DFT results

When RhIr2Cr in I4/mmm is calculated with OFR2 (remark: doubtful: it includes the strain energy of another functional's geometry), the E_f is -0.1 eV per atom.

We ran r2SCAN on Ni6PdCo2 in C2/m and found that its a is 7.932 Å, its cell parameter along the b axis is 3.519 Å and its c is 7.538 Å.

We ran HSE06 on a (100) slab of Zn2Pd2Zr (about 11 Å thick (on the ordered crystal's own axes)) and found that its theoretical bandgap is 0.0 eV.

When a neutral Sn vacancy in Ag3CuCo2Sn2 in R-3m (32-atom cell, from the pure elements) is calculated with PET-OMat-S (machine-learned potential), the defect formation enthalpy ΔHf is 2.0 eV.

When a vanadium atom occupying a selenium lattice site in Li4SeO5 in C2/c (1 in 4) is calculated with mBEEF (remark: doubtful: it includes the strain energy of another functional's geometry), the ΔE_sub is -4.4 eV.

We ran PET-OMAD-S+D3(BJ) (machine-learned potential) on Ga4TeSe2S in Pm and found that its arithmetic mean of the Voigt and Reuss shear moduli is 21.39 GPa, its VRH Young's modulus is 53.82 GPa, its highest zone-center phonon frequency of the computed cell is 328.9 cm-1 and its ν_VRH is 0.258.

We ran r2SCAN on CuPd5Re2 in I4/mmm and found that its average DOS within approximately ±0.4 eV of the Fermi level is 0.858 states/eV per atom, its spin polarisation in the vicinity of the Fermi level is 2.96 % and its largest local magnetic moment (spin contribution) is 2.159 μ_B.

We ran r2SCAN on a (111)-oriented Co6Ti2B surface in Fm-3m (8.4 Å film) (remark: doubtful) and found that its magnetization M is 0.5 μB per atom.

When GaNiV in I4mm is calculated with r2SCAN, the average DOS within approximately ±0.2 eV of the Fermi level is 0.659 states/eV per atom and the average Fermi velocity is 2.883 10⁵ m/s.

We ran WC on a neutral boron interstitial defect in ZnCa3 in Cmcm (24-atom cell, Ca-rich) (remark: doubtful: it includes the strain energy of another functional's geometry) and found that its defect formation enthalpy ΔHf is 0.7 eV.

When a (100) film of AgCu7 (about 7 Å thick, with Ni for the outermost Ag) is calculated with r2SCAN (remark: doubtful), the average DOS within approximately ±0.2 eV of the Fermi level is 0.347 states/eV per atom.

When Al2AsN in Cm is calculated with PBEsol, the cell volume per atom is 15 A^3/atom.